Task: estimate the r²SCAN ΔSCF result for a Ti atom (bonded to 5 N at 2.01 to 2.16 Å; 2.2 Å from the defect's centre; in the electrode's outer plane) at an O vacancy (2.2 Å into the amorphous HfO2 from the electrode's outer plane) in a stack of metal-insulator-metal stack (amorphous HfO2, TiN(001) electrodes) (remark: atoms' shifts narrowly missed their lab check; one small model of the interface; the stack has a lower, rebuilt form; includes a wider rearrangement of the stack; atoms move off their sites).
Answer: Ti 2p binding energy shift with respect to the same atom without the defect -0.12 eV